## tetragonal Ga<sub>2</sub>AlN<sub>3</sub> (gallium aluminum nitride) in P-4m2, neutral nitrogen-site vacancy (site 2 of 3), 48-atom host supercell
DFT (r2SCAN) results
mean outward relaxation of the nearest neighbours around the defect: -0.038 Å
maximum atomic displacement in the host lattice: 0.083 Å

## monoclinic GeSi<sub>5</sub>C<sub>5</sub>Sn in P2, neutral carbon-site vacancy (site 2 of 3), 24-atom host supercell
DFT (r2SCAN) results
mean outward relaxation of the nearest neighbours around the defect: -0.003 Å
maximum atomic displacement in the host lattice: 0.359 Å

## monoclinic GaB<sub>5</sub>P<sub>6</sub> in Cm, neutral gallium on the boron site (site 2 of 5), 24-atom host supercell
DFT (r2SCAN) results
mean outward relaxation of the nearest neighbours around the defect: 0.208 Å
maximum atomic displacement in the host lattice: 0.305 Å

## tetragonal BaNa<sub>2</sub>SiSe<sub>4</sub> in I-42m, neutral selenium on the sodium site, 32-atom host supercell
DFT (r2SCAN) results
mean outward relaxation of the nearest neighbours around the defect: 0.104 Å
maximum atomic displacement in the host lattice: 0.827 Å

## tetragonal In<sub>2</sub>GaAlSb<sub>4</sub> (indium gallium aluminum antimonide) in P-4m2, neutral antimony-site vacancy (next to 2 Ga and 2 In), 32-atom host supercell
DFT (r2SCAN) results
mean outward relaxation of the nearest neighbours around the defect: -0.144 Å
maximum atomic displacement in the host lattice: 0.693 Å

## hexagonal intermetallic HfPtAl in P-62c, neutral hafnium-site vacancy, 36-atom host supercell
DFT (r2SCAN) results
mean outward relaxation of the nearest neighbours around the defect: -0.050 Å
maximum atomic displacement in the host lattice: 0.213 Å

## V6MoFe in P4/mmm, neutral Fe-on-V antisite (site 2 of 3), 32-atom cell
DFT (r2SCAN) results
mean outward relaxation of the nearest neighbours around the defect: -0.029 Å
maximum atomic displacement in the host lattice: 0.029 Å

## tetragonal intermetallic Mg<sub>2</sub>PdZn<sub>5</sub> in I4/mmm, neutral magnesium-site vacancy, 32-atom host supercell
DFT (r2SCAN) results
mean outward relaxation of the nearest neighbours around the defect: -0.090 Å
maximum atomic displacement in the host lattice: 0.202 Å

## monoclinic MgZnGa<sub>4</sub>O<sub>8</sub> (magnesium zinc gallium oxide) in C2/m, neutral gallium-site vacancy (4-fold site), 28-atom host supercell
DFT (r2SCAN) results
mean outward relaxation of the nearest neighbours around the defect: 0.162 Å
maximum atomic displacement in the host lattice: 0.204 Å

## trigonal intermetallic SrCaSn in P31m, neutral tin-site vacancy (next to 6 Ca and 3 Sr), 27-atom host supercell
DFT (r2SCAN) results
mean outward relaxation of the nearest neighbours around the defect: 0.007 Å
maximum atomic displacement in the host lattice: 0.077 Å

## hexagonal intermetallic Co<sub>4</sub>PdNi in P-6m2, neutral cobalt-site vacancy (next to 9 Co and 3 Pd), 54-atom host supercell
DFT (PBEsol) results
mean outward relaxation of the nearest neighbours around the defect: -0.013 Å
maximum atomic displacement in the host lattice: 0.051 Å

## orthorhombic FrTl<sub>3</sub>I<sub>4</sub> (francium thallium iodide) in Cmmm, neutral thallium-site vacancy (site 2 of 2), 32-atom host supercell
DFT (r2SCAN) results
mean outward relaxation of the nearest neighbours around the defect: 0.301 Å
maximum atomic displacement in the host lattice: 0.376 Å